Computed values

bare (110) face of Mo, one impact of a neutral 50 eV Ar atom, perpendicular impact, aimed 0.87 Å laterally from a surface Mo atom at the very top and 0.84 Å from a deeper Mo atom 2.1 Å beneath the top, 0 K slab | r2SCAN molecular dynamics (remark: one trajectory, not a mean) | kinetic energy of the scattered Ar 7.88 eV | percentage of initial kinetic energy retained by the reflected argon 15.8 % | exit angle of the scattered Ar from the surface normal 13 degrees | Ar scattering angle on reflection (0 = undeflected) 167 degrees
β-Si₃N₄(0001) substrate with reactive-site densities of 6.0 NH₂/nm² and 6.0 NH/nm², reaction N-H* + HfI4 → N-HfI3* + HI (first ligand exchange), 1.50 nm² surface cell | RPBE//r2SCAN+rVV10 (remark: not checked against measurements) | adsorption energy before reaction (negative if bound) 0.33 eV
gaseous ScFCl2, name: dichlorofluoroscandium | G0W0@ωB97X-D3(BJ)//ωB97X-D3(BJ) (remark: not checked against measurements) | vertical ionization energy from occupied level 1 (counted from the HOMO, degenerate levels as one) 12.0 eV | vertical ionization energy from occupied level 2 (counted from the HOMO, degenerate levels as one) 12.3 eV | vertical ionization energy from occupied level 3 (counted from the HOMO, degenerate levels as one) 12.8 eV | vertical ionization energy from occupied level 4 (counted from the HOMO, degenerate levels as one) 13.3 eV | vertical ionization energy from occupied level 5 (counted from the HOMO, degenerate levels as one) 15.2 eV | vertical ionization energy from occupied level 6 (counted from the HOMO, degenerate levels as one) 15.6 eV
hexagonal La₂O₃ [P3̄m1, No. 164], point defect Mn_{La}, charge +2, spin 1, about C3v symmetry, nucleus: Mn with 4 O at 1.68 to 1.73 Å, part of the defect and with the most spin | DD-PBE0 on HSE06 geometries (remark: not checked against measurements) | nuclear quadrupole coupling constant of ⁵⁵Mn 6.56 MHz
reaction Ru(Me-amd)2(CO)2* → Ru(CH3NC(CH3)NCH2)(Me-amd)(CO)2* + H* on Ru(0001), Me-amd: N,N'-dimethylacetamidinate | rev-vdW-DF2 (remark: this method missed its lab check) | ETS − EIS, with the adsorbed reactant as initial state 0.41 eV | apparent activation barrier, referenced to the gas-phase reactant -4.31 eV
second saddle point on the aqueous OH⁻/N(CH₃)₄⁺ cleavage path of the Ge-Si bond of GeH₂(OH)-SiH₃ (cluster model of SiGe), OH⁻ attacking, 3 further explicit waters, etchant at 1 mol/L, its parts already together, associative path; at this point: Ge-Si breaks | B3LYP-D4/C-PCM | length of the Ge–Si bond to the leaving group 3.352 Å | imaginary-mode frequency νi (magnitude) 66 cm⁻¹
dissociation step *Al(C₂H₅)F₂ → *AlF₂ + *C₂H₅ on the (110) facet of RuAl terminated by both Al and Ru | rev-vdW-DF2 (remark: this method puts whole depositions too far uphill) | ΔE of reaction with adsorbates at infinite separation -0.22 eV
SiO₂/GaN(11̄00) interface, Ga atom (bonded to 3 N at 1.93 to 1.96 Å; 1.9 Å from the defect's centre; 4.4 Å into the GaN from the interface) (the higher in binding energy of 2 such) at an N vacancy (charge +1; 3.4 Å into the GaN from the interface) in a stack | HSE06 ΔSCF (remark: atoms' shifts narrowly missed their lab check; one small model of the interface) | Ga 2p XPS chemical shift relative to the average binding energy inside defect-free GaN 0.58 eV
interstitial F atom in the vicinity of the a-Al₂O₃/a-InGaZn₄O₇ interface, z = 0.1 Å into a-Al₂O₃ (z = 0 at interface 1), bonding neighbors: q = +1, 1 Al + 1 Zn, and q = -1, 2 Al | HSE06 (remark: one site in one model; a metastable level; the glass itself may hold the carrier; includes a wider rearrangement of the stack; the defect moves or rebonds away from this site; not converged with the cell's size; this method missed its lab check) | E − EV of amorphous InGaZn₄O₇ for the vertical 0 → -1 transition 2.13 eV | Franck-Condon shift in the final state of the 0 → -1 charge transition 1.52 eV | configuration coordinate displacement ΔQ for the 0/-1 transition 3.6 amu^½ Å
P diffusion into the stepped Ir(211) surface, P areal density 1.4 nm⁻², initial state: most stable surface site, final state: most stable subsurface site no deeper than 2.15 Å | r2SCAN+rVV10 on rescaled rev-vdW-DF2 geometries (remark: not checked against measurements; the saddle leads to a state with a displaced host atom) | overall energy barrier without zero-point correction 2.86 eV
Si [Fd-3m], Zr on Si's site at the 30° Shockley partial, Burgers vector 1/6⟨112⟩, line along ⟨110⟩, glide plane (111), core structure: glide set, with its core atoms paired along the line, one defect per 15.4 Å of line | HSE06 on r2SCAN geometries (remark: the same calculation in r2SCAN missed its lab check) | Eb to the dislocation (q = 0, Eb > 0 attractive) 1.17 eV
bulk ScF3 [Pm-3m], etch reaction ScF3(s) + 2 THF(g) → ScF3(THF)2(g) | rev-vdW-DF2//r2SCAN+rVV10 (remark: only r2SCAN+rVV10 has a lab check's verdict) | ΔE_rxn per atom removed (overall reaction) 0.99 eV